Relaxed structures from a DFT study of Ge at the coincidence interface of Mo(110) with Si-terminated 3C-SiC(111)

They can include metastable forms and reference structures, such as a clean host or a free molecule. Learned potentials proposed many of the starting structures, and made any amorphous part.

A periodic cell (C40GeMo69Si40), relaxed in r2SCAN with the first 32 atoms held:
150
Lattice="-2.7286 7.7175 0 -10.9142 0 0 0.1092 -0.5503 23.1472" pbc="T T T"
Si -10.949 0.038 20.033
Si -5.492 0.038 20.033
Si -10.917 6.227 20.016
Si -5.46 6.227 20.016
Si -8.182 1.572 20.094
Si -2.725 1.572 20.094
Si -10.912 3.148 20.081
Si -5.455 3.148 20.081
Si -8.202 4.701 20.083
Si -2.745 4.701 20.083
C -7.278 0.025 20.551
C -1.821 0.025 20.551
C -10.006 4.699 20.576
C -4.549 4.699 20.576
C -12.711 6.24 20.667
C -7.254 6.24 20.667
C -10.028 1.592 20.796
C -4.571 1.592 20.796
C -7.26 3.145 20.77
C -1.803 3.145 20.77
Mo -10.318 -0.107 22.623
Mo -4.861 -0.107 22.623
Mo -8.581 2.448 22.64
Mo -3.124 2.448 22.64
Mo -12.339 5.031 22.587
Mo -6.882 5.031 22.587
Mo -7.63 -0.115 22.688
Mo -2.173 -0.115 22.688
Mo -11.343 2.441 22.689
Mo -5.886 2.441 22.689
Mo -9.587 5.02 22.696
Mo -4.13 5.02 22.696
Mo -9.614 1.706 1.72
Mo -6.874 1.723 1.681
Mo -4.154 1.71 1.718
Mo -1.419 1.724 1.685
Mo -10.555 4.274 1.672
Mo -7.82 4.293 1.709
Mo -5.096 4.275 1.672
Mo -2.364 4.291 1.711
Mo -11.465 6.841 1.711
Mo -6.006 6.845 1.709
Mo -8.702 6.863 1.724
Mo -3.245 6.862 1.726
Mo -10.549 0.421 3.924
Mo -7.819 0.423 3.944
Mo -5.09 0.424 3.921
Mo -2.356 0.421 3.944
Mo -11.455 2.995 3.93
Mo -8.722 2.995 3.911
Mo -5.994 2.996 3.93
Mo -3.263 3.002 3.919
Mo -12.351 5.564 3.932
Mo -9.632 5.577 3.936
Mo -6.888 5.562 3.928
Mo -4.171 5.581 3.939
Mo -9.662 1.712 6.143
Mo -6.914 1.714 6.131
Mo -1.457 1.715 6.147
Mo -10.525 4.271 6.145
Mo -7.829 4.272 6.138
Mo -11.46 6.853 6.143
Mo -8.726 6.856 6.132
Mo -6.008 6.868 6.132
Mo -4.192 1.719 6.153
Mo -5.067 4.265 6.16
Mo -2.358 4.271 6.165
Mo -3.268 6.844 6.163
Mo -8.758 2.954 8.35
Mo -6.826 5.565 8.285
Mo -10.627 0.391 8.435
Mo -7.936 0.426 8.355
Mo -5.201 0.455 8.402
Mo -2.472 0.463 8.404
Mo -11.415 2.97 8.412
Mo -5.982 2.98 8.38
Mo -3.295 3.005 8.417
Mo -12.291 5.469 8.396
Mo -9.556 5.62 8.402
Mo -4.117 5.635 8.424
Ge -7.472 3.954 10.274
Mo -7.126 -0.129 10.639
Mo -9.955 1.592 10.639
Mo -4.376 1.585 10.618
Mo -1.863 3.207 10.618
Mo -10.169 4.616 10.638
Mo -4.836 4.558 10.602
Mo -7.327 6.527 10.602
Mo -1.616 -0.012 10.66
Mo -12.913 6.238 10.651
Si -8.199 1.6 12.485
Si -2.74 1.589 12.547
Si -10.962 3.116 12.528
Si -5.539 3.099 12.507
Si -2.811 4.673 12.522
Si -10.97 6.222 12.534
Si -5.482 6.235 12.518
Si -10.925 0.047 12.578
Si -5.504 0.085 12.564
Si -8.225 4.675 12.567
C -10.023 1.589 13.147
C -10.035 4.669 13.138
C -4.607 4.662 13.134
C -7.306 6.231 13.137
C -7.316 0.049 13.16
C -1.833 0.048 13.171
C -4.568 1.599 13.156
C -7.317 3.126 13.173
C -1.851 3.139 13.153
C -12.768 6.205 13.17
Si -7.306 0.046 15.045
Si -10.027 1.593 15.04
Si -4.572 1.596 15.047
Si -1.848 3.134 15.045
Si -10.03 4.673 15.043
Si -4.586 4.672 15.032
Si -7.295 6.222 15.043
Si -1.84 0.046 15.053
Si -7.308 3.126 15.054
Si -12.756 6.212 15.052
C -9.115 0.051 15.642
C -3.653 0.054 15.641
C -3.661 3.139 15.65
C -11.839 4.668 15.644
C -6.389 4.671 15.644
C -9.108 6.217 15.64
C -3.655 6.212 15.644
C -6.387 1.584 15.657
C -0.93 1.591 15.652
C -9.121 3.134 15.659
Si -9.106 0.049 17.541
Si -3.649 0.049 17.542
Si -11.836 4.672 17.545
Si -6.381 4.675 17.544
Si -9.108 6.214 17.548
Si -3.654 6.212 17.549
Si -6.387 1.59 17.559
Si -0.93 1.593 17.558
Si -9.117 3.138 17.564
Si -3.658 3.14 17.56
C -5.451 0.05 18.145
C -10.91 0.05 18.143
C -10.928 6.218 18.114
C -5.472 6.218 18.116
C -8.207 1.603 18.176
C -2.75 1.605 18.174
C -10.931 3.123 18.175
C -5.474 3.124 18.171
C -8.18 4.673 18.165
C -2.721 4.673 18.164

A slab (C40GeMo69Si40, net moment 2 μB), relaxed in r2SCAN with the first 32 atoms held:
150
Lattice="-2.7286 7.7175 0 -10.9142 0 0 0 0 34.14" pbc="T T F"
Si -5.492 0.038 13.994
Si -0.035 0.038 13.994
Si -10.912 3.148 14.042
Si -5.455 3.148 14.042
Si -8.202 4.701 14.045
Si -2.745 4.701 14.045
Si -10.917 6.227 13.978
Si -5.46 6.227 13.978
Si -8.182 1.572 14.055
Si -2.725 1.572 14.055
C -7.278 0.025 14.513
C -1.821 0.025 14.513
C -10.006 4.699 14.537
C -4.549 4.699 14.537
C -12.711 6.24 14.628
C -7.254 6.24 14.628
C -7.26 3.145 14.731
C -1.803 3.145 14.731
C -10.028 1.592 14.758
C -4.571 1.592 14.758
Mo -12.339 5.031 16.548
Mo -6.882 5.031 16.548
Mo -11.343 2.441 16.65
Mo -8.581 2.448 16.601
Mo -5.886 2.441 16.65
Mo -3.124 2.448 16.601
Mo -13.046 7.61 16.584
Mo -10.358 7.602 16.65
Mo -7.589 7.61 16.584
Mo -4.901 7.602 16.65
Mo -9.587 5.02 16.657
Mo -4.13 5.02 16.657
Si -5.511 0.048 6.502
Si -0.054 0.049 6.502
Si -8.242 1.587 6.505
Si -2.785 1.587 6.505
Si -10.97 3.136 6.501
Si -5.512 3.136 6.501
Si -8.239 4.677 6.5
Si -2.782 4.677 6.5
Si -10.966 6.224 6.502
Si -5.509 6.224 6.502
C -7.318 0.047 7.099
C -1.861 0.047 7.099
C -10.051 1.594 7.099
C -4.594 1.594 7.099
C -7.324 3.131 7.096
C -1.867 3.131 7.096
C -10.049 4.68 7.095
C -4.592 4.68 7.095
C -12.776 6.221 7.094
C -7.319 6.221 7.094
Si -7.311 0.047 8.999
Si -1.854 0.047 8.999
Si -10.044 1.594 9.001
Si -4.587 1.594 9.001
Si -7.317 3.132 8.998
Si -1.86 3.132 8.998
Si -10.041 4.679 8.997
Si -4.584 4.679 8.997
Si -12.766 6.221 8.996
Si -7.309 6.221 8.996
C -9.122 0.054 9.605
C -3.665 0.054 9.605
C -6.401 1.59 9.619
C -0.944 1.59 9.62
C -9.128 3.137 9.62
C -3.671 3.137 9.62
C -11.852 4.671 9.606
C -6.395 4.671 9.606
C -9.117 6.221 9.611
C -3.66 6.221 9.611
Si -9.112 0.05 11.498
Si -3.655 0.05 11.498
Si -6.395 1.593 11.516
Si -0.937 1.593 11.516
Si -9.121 3.14 11.52
Si -3.664 3.14 11.52
Si -11.844 4.675 11.501
Si -6.387 4.675 11.5
Si -9.115 6.217 11.507
Si -3.658 6.217 11.507
C -10.914 0.052 12.111
C -5.456 0.053 12.111
C -8.213 1.604 12.144
C -2.756 1.604 12.143
C -10.937 3.124 12.139
C -5.48 3.124 12.139
C -8.185 4.675 12.132
C -2.728 4.674 12.132
C -10.934 6.219 12.082
C -5.477 6.219 12.082
Mo -9.496 1.161 18.837
Mo -6.762 1.178 18.796
Mo -4.042 1.158 18.835
Mo -1.301 1.178 18.792
Mo -10.439 3.725 18.784
Mo -7.706 3.745 18.819
Mo -4.987 3.727 18.783
Mo -2.249 3.744 18.822
Mo -11.348 6.297 18.825
Mo -8.592 6.312 18.835
Mo -5.891 6.299 18.829
Mo -3.133 6.314 18.835
Mo -8.603 2.449 21.035
Mo -11.338 2.452 21.044
Mo -5.873 2.451 21.038
Mo -3.145 2.45 21.017
Mo -12.226 5.02 21.038
Mo -9.513 5.031 21.049
Mo -6.785 5.024 21.032
Mo -13.148 7.593 21.027
Mo -7.701 7.601 21.046
Mo -4.047 5.024 21.056
Mo -10.417 7.585 21.062
Mo -4.965 7.589 21.06
Mo -1.323 1.164 23.247
Mo -4.961 3.738 23.244
Mo -6.79 1.149 23.275
Mo -9.508 1.164 23.273
Mo -4.066 1.151 23.265
Mo -7.688 3.736 23.283
Mo -2.224 3.74 23.28
Mo -10.415 3.751 23.28
Mo -11.33 6.312 23.284
Mo -8.603 6.3 23.286
Mo -5.878 6.312 23.253
Mo -3.14 6.309 23.27
Mo -11.309 2.446 25.49
Mo -5.858 2.439 25.494
Mo -8.598 2.452 25.483
Mo -3.132 2.473 25.464
Mo -9.526 5.03 25.531
Mo -6.792 5.032 25.502
Mo -4.06 5.028 25.47
Mo -13.123 7.587 25.509
Mo -10.407 7.589 25.524
Mo -7.699 7.571 25.504
Mo -4.984 7.608 25.5
Mo -12.239 5.025 25.559
Mo -1.29 1.107 27.602
Mo -9.565 1.24 27.602
Mo -6.763 1.346 27.561
Mo -10.399 3.58 27.581
Mo -2.344 3.648 27.573
Mo -7.632 3.68 27.586
Mo -4.983 3.766 27.61
Mo -5.701 6.291 27.623
Mo -3.248 6.309 27.628
Ge -4.001 1.172 27.74

A slab (C40GeMo69Si40, net moment 2 μB), relaxed in r2SCAN with the first 32 atoms held:
150
Lattice="-2.7286 7.7175 0 -10.9142 0 0 0 0 34.14" pbc="T T F"
Si -5.492 0.038 13.994
Si -0.035 0.038 13.994
Si -10.912 3.148 14.042
Si -5.455 3.148 14.042
Si -8.202 4.701 14.045
Si -2.745 4.701 14.045
Si -10.917 6.227 13.978
Si -5.46 6.227 13.978
Si -8.182 1.572 14.055
Si -2.725 1.572 14.055
C -7.278 0.025 14.513
C -1.821 0.025 14.513
C -10.006 4.699 14.537
C -4.549 4.699 14.537
C -12.711 6.24 14.628
C -7.254 6.24 14.628
C -7.26 3.145 14.731
C -1.803 3.145 14.731
C -10.028 1.592 14.758
C -4.571 1.592 14.758
Mo -12.339 5.031 16.548
Mo -6.882 5.031 16.548
Mo -11.343 2.441 16.65
Mo -8.581 2.448 16.601
Mo -5.886 2.441 16.65
Mo -3.124 2.448 16.601
Mo -13.046 7.61 16.584
Mo -10.358 7.602 16.65
Mo -7.589 7.61 16.584
Mo -4.901 7.602 16.65
Mo -9.587 5.02 16.657
Mo -4.13 5.02 16.657
Si -5.511 0.049 6.502
Si -0.054 0.049 6.502
Si -8.242 1.587 6.505
Si -2.785 1.587 6.505
Si -10.97 3.136 6.501
Si -5.512 3.136 6.501
Si -8.239 4.677 6.5
Si -2.782 4.677 6.5
Si -10.966 6.224 6.502
Si -5.509 6.224 6.502
C -7.318 0.047 7.099
C -1.861 0.047 7.099
C -10.051 1.594 7.099
C -4.594 1.594 7.099
C -7.324 3.131 7.096
C -1.867 3.131 7.096
C -10.049 4.68 7.095
C -4.592 4.68 7.095
C -12.776 6.221 7.094
C -7.318 6.221 7.094
Si -7.311 0.047 8.999
Si -1.854 0.047 8.999
Si -10.044 1.594 9.001
Si -4.587 1.594 9.001
Si -7.317 3.132 8.998
Si -1.86 3.132 8.998
Si -10.041 4.679 8.997
Si -4.584 4.679 8.997
Si -12.766 6.221 8.996
Si -7.309 6.221 8.996
C -9.122 0.054 9.605
C -3.665 0.054 9.605
C -6.401 1.59 9.619
C -0.944 1.59 9.619
C -9.128 3.138 9.62
C -3.671 3.137 9.62
C -11.852 4.671 9.606
C -6.395 4.671 9.606
C -9.117 6.221 9.611
C -3.66 6.221 9.612
Si -3.655 0.05 11.498
Si -9.112 0.05 11.498
Si -6.395 1.593 11.516
Si -0.937 1.593 11.516
Si -9.121 3.14 11.52
Si -3.664 3.14 11.52
Si -11.844 4.675 11.501
Si -6.387 4.675 11.5
Si -9.115 6.217 11.507
Si -3.658 6.217 11.507
C -10.914 0.053 12.111
C -5.456 0.053 12.111
C -8.213 1.605 12.143
C -2.756 1.604 12.143
C -10.937 3.124 12.139
C -5.48 3.124 12.139
C -8.185 4.675 12.132
C -2.728 4.674 12.132
C -10.934 6.219 12.082
C -5.477 6.219 12.082
Mo -9.498 1.159 18.833
Mo -6.762 1.177 18.794
Mo -4.041 1.16 18.834
Mo -1.302 1.176 18.794
Mo -10.441 3.723 18.785
Mo -7.706 3.747 18.823
Mo -4.988 3.725 18.782
Mo -2.248 3.743 18.821
Mo -11.349 6.296 18.822
Mo -8.591 6.311 18.839
Mo -5.894 6.302 18.822
Mo -3.134 6.31 18.84
Mo -11.335 2.449 21.038
Mo -8.603 2.448 21.034
Mo -5.87 2.452 21.041
Mo -3.148 2.451 21.017
Mo -12.23 5.014 21.042
Mo -6.777 5.018 21.034
Mo -4.049 5.038 21.044
Mo -13.145 7.598 21.03
Mo -7.702 7.6 21.041
Mo -9.517 5.034 21.055
Mo -10.421 7.588 21.063
Mo -4.969 7.591 21.062
Mo -6.797 1.141 23.267
Mo -9.519 1.162 23.272
Mo -4.068 1.153 23.283
Mo -1.325 1.168 23.253
Mo -10.414 3.741 23.288
Mo -7.692 3.742 23.263
Mo -4.959 3.734 23.254
Mo -2.229 3.745 23.275
Mo -11.341 6.318 23.279
Mo -8.599 6.303 23.273
Mo -5.884 6.318 23.265
Mo -3.139 6.303 23.263
Mo -5.864 2.496 25.435
Mo -8.563 2.447 25.499
Mo -3.127 2.439 25.517
Mo -11.324 2.457 25.503
Mo -12.249 5.029 25.546
Mo -9.523 5.03 25.498
Mo -4.066 5.025 25.493
Mo -6.815 5.059 25.497
Mo -13.134 7.594 25.523
Mo -10.416 7.567 25.489
Mo -4.952 7.589 25.492
Mo -7.732 7.615 25.566
Mo -7.692 3.808 27.539
Mo -1.301 1.14 27.65
Mo -3.981 1.163 27.561
Mo -9.534 1.271 27.571
Mo -10.405 3.621 27.563
Mo -5.039 3.713 27.603
Mo -2.285 3.693 27.581
Mo -5.766 6.27 27.636
Mo -3.266 6.301 27.629
Ge -6.753 1.267 27.652

A slab (C40GeMo70Si40, net moment 2.2 μB), relaxed in r2SCAN with the first 32 atoms held:
151
Lattice="-2.7286 7.7175 0 -10.9142 0 0 0 0 34.14" pbc="T T F"
Si -5.492 0.038 13.994
Si -0.035 0.038 13.994
Si -10.912 3.148 14.042
Si -5.455 3.148 14.042
Si -8.202 4.701 14.045
Si -2.745 4.701 14.045
Si -10.917 6.227 13.978
Si -5.46 6.227 13.978
Si -8.182 1.572 14.055
Si -2.725 1.572 14.055
C -7.278 0.025 14.513
C -1.821 0.025 14.513
C -10.006 4.699 14.537
C -4.549 4.699 14.537
C -12.711 6.24 14.628
C -7.254 6.24 14.628
C -7.26 3.145 14.731
C -1.803 3.145 14.731
C -10.028 1.592 14.758
C -4.571 1.592 14.758
Mo -12.339 5.031 16.548
Mo -6.882 5.031 16.548
Mo -11.343 2.441 16.65
Mo -8.581 2.448 16.601
Mo -5.886 2.441 16.65
Mo -3.124 2.448 16.601
Mo -13.046 7.61 16.584
Mo -10.358 7.602 16.65
Mo -7.589 7.61 16.584
Mo -4.901 7.602 16.65
Mo -9.587 5.02 16.657
Mo -4.13 5.02 16.657
Ge -7.326 0.047 4.718
Si -5.578 0.045 6.518
Si -0.051 0.05 6.482
Si -8.204 1.533 6.522
Si -2.793 1.582 6.487
Si -10.965 3.139 6.48
Si -5.51 3.139 6.479
Si -8.241 4.664 6.479
Si -2.772 4.681 6.478
Si -5.517 6.229 6.482
Si -10.93 6.277 6.521
C -1.861 0.047 7.084
C -10.034 1.591 7.07
C -4.612 1.584 7.072
C -7.322 3.116 7.073
C -1.867 3.127 7.079
C -10.05 4.691 7.073
C -4.59 4.686 7.077
C -12.758 6.229 7.068
C -7.337 6.223 7.065
C -7.319 0.046 7.285
Si -1.853 0.047 8.986
Si -10.04 1.592 8.99
Si -4.592 1.592 8.99
Si -7.316 3.128 8.989
Si -1.86 3.131 8.984
Si -10.041 4.682 8.989
Si -4.583 4.68 8.981
Si -12.762 6.223 8.987
Si -7.314 6.221 8.985
Si -7.311 0.046 9.107
C -9.135 0.054 9.629
C -3.666 0.052 9.593
C -6.395 1.601 9.644
C -0.941 1.59 9.605
C -9.128 3.138 9.607
C -3.672 3.136 9.604
C -11.852 4.671 9.595
C -6.396 4.671 9.588
C -9.111 6.209 9.636
C -3.658 6.22 9.597
Si -9.122 0.05 11.513
Si -3.654 0.05 11.492
Si -6.389 1.601 11.531
Si -0.937 1.593 11.509
Si -9.12 3.139 11.515
Si -3.663 3.14 11.512
Si -11.844 4.674 11.495
Si -6.386 4.675 11.493
Si -9.109 6.208 11.523
Si -3.658 6.216 11.5
C -10.92 0.052 12.113
C -5.454 0.052 12.112
C -8.214 1.605 12.144
C -2.756 1.604 12.135
C -10.936 3.124 12.133
C -5.475 3.13 12.139
C -8.18 4.668 12.133
C -2.727 4.674 12.124
C -10.934 6.218 12.082
C -5.477 6.219 12.074
Mo -9.496 1.161 18.832
Mo -6.761 1.179 18.795
Mo -4.041 1.16 18.834
Mo -1.302 1.177 18.792
Mo -10.441 3.725 18.786
Mo -7.706 3.746 18.82
Mo -4.986 3.727 18.782
Mo -2.249 3.746 18.821
Mo -11.346 6.299 18.823
Mo -8.592 6.313 18.836
Mo -5.892 6.3 18.827
Mo -3.131 6.313 18.839
Mo -11.333 2.452 21.037
Mo -8.603 2.451 21.035
Mo -5.871 2.452 21.037
Mo -3.146 2.451 21.014
Mo -12.229 5.017 21.045
Mo -6.782 5.023 21.029
Mo -13.148 7.594 21.025
Mo -7.702 7.601 21.042
Mo -9.512 5.036 21.052
Mo -4.052 5.029 21.051
Mo -10.422 7.586 21.06
Mo -4.967 7.593 21.059
Mo -1.326 1.168 23.25
Mo -9.513 1.167 23.275
Mo -6.785 1.15 23.275
Mo -4.064 1.157 23.276
Mo -7.692 3.737 23.273
Mo -4.962 3.734 23.254
Mo -2.227 3.747 23.274
Mo -10.418 3.753 23.279
Mo -11.331 6.32 23.285
Mo -8.603 6.3 23.287
Mo -5.881 6.313 23.254
Mo -3.138 6.307 23.256
Mo -5.89 2.447 25.494
Mo -11.315 2.459 25.494
Mo -8.601 2.452 25.471
Mo -3.144 2.452 25.511
Mo -12.244 5.036 25.541
Mo -9.522 5.03 25.523
Mo -6.795 5.03 25.504
Mo -4.063 5.028 25.478
Mo -13.138 7.591 25.504
Mo -10.411 7.592 25.524
Mo -7.69 7.585 25.54
Mo -4.956 7.593 25.479
Mo -1.291 1.123 27.63
Mo -9.599 1.229 27.611
Mo -3.999 1.187 27.568
Mo -6.816 1.298 27.571
Mo -10.391 3.606 27.568
Mo -7.602 3.675 27.612
Mo -2.291 3.719 27.568
Mo -5 3.781 27.629
Mo -5.763 6.291 27.633
Mo -3.255 6.333 27.633

A slab (C40GeMo69Si40, net moment 2 μB), relaxed in r2SCAN with the first 32 atoms held:
150
Lattice="-2.7286 7.7175 0 -10.9142 0 0 0 0 34.14" pbc="T T F"
Si -5.492 0.038 13.994
Si -0.035 0.038 13.994
Si -10.912 3.148 14.042
Si -5.455 3.148 14.042
Si -8.202 4.701 14.045
Si -2.745 4.701 14.045
Si -10.917 6.227 13.978
Si -5.46 6.227 13.978
Si -8.182 1.572 14.055
Si -2.725 1.572 14.055
C -7.278 0.025 14.513
C -1.821 0.025 14.513
C -10.006 4.699 14.537
C -4.549 4.699 14.537
C -12.711 6.24 14.628
C -7.254 6.24 14.628
C -7.26 3.145 14.731
C -1.803 3.145 14.731
C -10.028 1.592 14.758
C -4.571 1.592 14.758
Mo -12.339 5.031 16.548
Mo -6.882 5.031 16.548
Mo -11.343 2.441 16.65
Mo -8.581 2.448 16.601
Mo -5.886 2.441 16.65
Mo -3.124 2.448 16.601
Mo -13.046 7.61 16.584
Mo -10.358 7.602 16.65
Mo -7.589 7.61 16.584
Mo -4.901 7.602 16.65
Mo -9.587 5.02 16.657
Mo -4.13 5.02 16.657
Si -5.511 0.048 6.502
Si -0.054 0.048 6.502
Si -8.242 1.587 6.505
Si -2.785 1.587 6.505
Si -10.969 3.136 6.501
Si -5.512 3.136 6.501
Si -8.239 4.677 6.5
Si -2.781 4.677 6.5
Si -10.966 6.224 6.502
Si -5.509 6.224 6.502
C -7.318 0.047 7.099
C -1.861 0.047 7.099
C -10.051 1.594 7.099
C -4.594 1.593 7.099
C -7.324 3.131 7.096
C -1.867 3.131 7.096
C -10.049 4.68 7.095
C -4.592 4.68 7.095
C -12.776 6.221 7.094
C -7.318 6.221 7.094
Si -7.311 0.047 8.999
Si -1.854 0.047 8.999
Si -10.044 1.594 9.001
Si -4.587 1.594 9.001
Si -7.317 3.132 8.998
Si -1.86 3.132 8.998
Si -10.041 4.679 8.997
Si -4.584 4.679 8.997
Si -12.766 6.221 8.996
Si -7.309 6.221 8.996
C -9.122 0.054 9.605
C -3.665 0.053 9.605
C -6.401 1.59 9.619
C -0.944 1.59 9.62
C -9.128 3.137 9.62
C -3.671 3.137 9.62
C -11.852 4.671 9.606
C -6.395 4.671 9.606
C -9.117 6.221 9.612
C -3.66 6.221 9.612
Si -9.112 0.05 11.498
Si -3.655 0.05 11.498
Si -6.394 1.593 11.516
Si -0.937 1.593 11.516
Si -9.121 3.14 11.52
Si -3.664 3.14 11.52
Si -11.844 4.674 11.501
Si -6.387 4.674 11.5
Si -9.115 6.217 11.507
Si -3.658 6.217 11.507
C -10.913 0.052 12.111
C -5.456 0.052 12.111
C -8.213 1.604 12.144
C -2.756 1.604 12.143
C -10.937 3.124 12.139
C -5.48 3.124 12.139
C -8.185 4.675 12.132
C -2.728 4.674 12.132
C -10.934 6.219 12.082
C -5.477 6.219 12.082
Mo -9.496 1.162 18.829
Mo -6.76 1.18 18.796
Mo -4.043 1.162 18.837
Mo -1.301 1.179 18.793
Mo -10.443 3.728 18.786
Mo -7.703 3.746 18.825
Mo -4.985 3.731 18.779
Mo -2.249 3.744 18.819
Mo -11.344 6.3 18.823
Mo -8.591 6.314 18.836
Mo -5.893 6.3 18.826
Mo -3.128 6.315 18.838
Mo -11.327 2.452 21.044
Mo -8.607 2.457 21.029
Mo -5.874 2.45 21.04
Mo -3.148 2.455 21.013
Mo -12.228 5.016 21.042
Mo -6.791 5.029 21.043
Mo -13.149 7.595 21.024
Mo -7.698 7.601 21.039
Mo -9.51 5.038 21.055
Mo -4.055 5.027 21.051
Mo -10.422 7.588 21.054
Mo -4.967 7.593 21.056
Mo -6.779 1.168 23.249
Mo -1.335 1.171 23.243
Mo -9.496 1.164 23.279
Mo -4.055 1.163 23.273
Mo -7.68 3.743 23.261
Mo -4.956 3.748 23.252
Mo -10.41 3.751 23.284
Mo -2.219 3.754 23.279
Mo -11.332 6.317 23.261
Mo -8.613 6.322 23.307
Mo -5.879 6.318 23.254
Mo -3.142 6.311 23.252
Mo -8.581 2.443 25.45
Mo -11.324 2.449 25.488
Mo -5.885 2.45 25.47
Mo -3.126 2.468 25.511
Mo -9.495 4.951 25.519
Mo -6.783 5.043 25.518
Mo -4.069 5.025 25.474
Mo -13.173 7.6 25.465
Mo -7.692 7.605 25.536
Mo -4.964 7.595 25.476
Mo -12.216 5.055 25.557
Ge -10.437 7.472 25.582
Mo -9.549 1.195 27.538
Mo -1.299 1.118 27.63
Mo -3.98 1.202 27.569
Mo -6.768 1.34 27.554
Mo -10.369 3.546 27.57
Mo -7.56 3.655 27.648
Mo -2.28 3.723 27.564
Mo -5.005 3.777 27.647
Mo -5.766 6.278 27.641
Mo -3.267 6.326 27.617

A slab (C40GeMo70Si40, net moment 1.9 μB), relaxed in r2SCAN with the first 32 atoms held:
151
Lattice="-2.7286 7.7175 0 -10.9142 0 0 0 0 34.14" pbc="T T F"
Si -5.492 0.038 13.994
Si -0.035 0.038 13.994
Si -10.912 3.148 14.042
Si -5.455 3.148 14.042
Si -8.202 4.701 14.045
Si -2.745 4.701 14.045
Si -10.917 6.227 13.978
Si -5.46 6.227 13.978
Si -8.182 1.572 14.055
Si -2.725 1.572 14.055
C -7.278 0.025 14.513
C -1.821 0.025 14.513
C -10.006 4.699 14.537
C -4.549 4.699 14.537
C -12.711 6.24 14.628
C -7.254 6.24 14.628
C -7.26 3.145 14.731
C -1.803 3.145 14.731
C -10.028 1.592 14.758
C -4.571 1.592 14.758
Mo -12.339 5.031 16.548
Mo -6.882 5.031 16.548
Mo -11.343 2.441 16.65
Mo -8.581 2.448 16.601
Mo -5.886 2.441 16.65
Mo -3.124 2.448 16.601
Mo -13.046 7.61 16.584
Mo -10.358 7.602 16.65
Mo -7.589 7.61 16.584
Mo -4.901 7.602 16.65
Mo -9.587 5.02 16.657
Mo -4.13 5.02 16.657
Ge -3.694 0.048 4.643
Si -5.421 0.05 6.469
Si -2.826 1.522 6.473
Si -8.233 1.588 6.483
Si -10.97 3.128 6.476
Si -5.507 3.128 6.546
Si -2.787 4.68 6.465
Si -10.957 6.221 6.479
Si -5.552 6.292 6.473
Si -0.076 0.046 6.551
Si -8.229 4.691 6.556
C -7.28 0.046 7.037
C -1.887 3.106 7.03
C -4.608 4.713 7.037
C -10.046 1.591 7.087
C -7.324 3.129 7.098
C -10.053 4.674 7.088
C -12.771 6.217 7.078
C -1.851 0.048 7.169
C -4.603 1.614 7.169
C -7.327 6.208 7.171
Si -7.296 0.046 8.969
Si -1.848 0.048 9.032
Si -10.042 1.595 8.993
Si -4.592 1.602 9.033
Si -7.316 3.131 9.005
Si -1.868 3.123 8.966
Si -10.043 4.677 8.993
Si -4.587 4.691 8.976
Si -12.765 6.218 8.984
Si -7.314 6.216 9.034
C -9.113 0.052 9.584
C -3.666 0.056 9.629
C -6.407 1.587 9.627
C -0.941 1.598 9.621
C -9.129 3.138 9.618
C -3.67 3.15 9.611
C -11.858 4.663 9.587
C -6.389 4.667 9.614
C -9.126 6.22 9.617
C -3.656 6.217 9.615
Si -9.109 0.049 11.487
Si -3.655 0.051 11.51
Si -6.399 1.59 11.52
Si -0.936 1.599 11.515
Si -9.121 3.14 11.519
Si -3.661 3.146 11.516
Si -11.847 4.671 11.492
Si -6.382 4.671 11.505
Si -9.121 6.217 11.509
Si -3.655 6.213 11.508
C -10.912 0.054 12.105
C -5.459 0.051 12.116
C -8.216 1.604 12.143
C -2.755 1.608 12.144
C -10.936 3.126 12.139
C -5.478 3.12 12.14
C -8.184 4.675 12.13
C -2.726 4.675 12.133
C -10.938 6.217 12.079
C -5.474 6.218 12.086
Mo -9.494 1.164 18.832
Mo -6.759 1.182 18.796
Mo -4.039 1.163 18.834
Mo -1.301 1.18 18.792
Mo -10.44 3.728 18.786
Mo -7.704 3.75 18.82
Mo -4.984 3.73 18.782
Mo -2.247 3.749 18.821
Mo -11.344 6.303 18.824
Mo -8.59 6.317 18.837
Mo -5.89 6.303 18.827
Mo -3.129 6.317 18.839
Mo -11.33 2.458 21.037
Mo -8.6 2.457 21.035
Mo -5.868 2.458 21.038
Mo -3.143 2.458 21.014
Mo -12.226 5.023 21.045
Mo -6.779 5.029 21.029
Mo -13.145 7.6 21.026
Mo -7.699 7.607 21.042
Mo -9.508 5.043 21.052
Mo -4.049 5.035 21.051
Mo -10.419 7.592 21.06
Mo -4.964 7.6 21.059
Mo -1.322 1.177 23.25
Mo -9.509 1.175 23.275
Mo -6.78 1.159 23.275
Mo -4.059 1.166 23.276
Mo -7.688 3.746 23.273
Mo -4.958 3.743 23.254
Mo -10.414 3.762 23.278
Mo -2.223 3.756 23.274
Mo -11.326 6.329 23.285
Mo -8.598 6.309 23.287
Mo -5.877 6.322 23.254
Mo -3.133 6.316 23.256
Mo -11.309 2.47 25.494
Mo -8.596 2.462 25.471
Mo -5.885 2.457 25.494
Mo -3.139 2.462 25.511
Mo -12.239 5.047 25.54
Mo -9.517 5.04 25.522
Mo -6.79 5.041 25.504
Mo -4.058 5.039 25.478
Mo -13.133 7.602 25.504
Mo -10.405 7.603 25.524
Mo -7.684 7.596 25.541
Mo -4.95 7.604 25.479
Mo -1.285 1.135 27.63
Mo -9.593 1.242 27.611
Mo -3.993 1.198 27.569
Mo -6.81 1.311 27.572
Mo -10.385 3.617 27.568
Mo -7.596 3.687 27.613
Mo -2.285 3.731 27.568
Mo -4.994 3.793 27.63
Mo -5.757 6.303 27.633
Mo -3.249 6.346 27.633
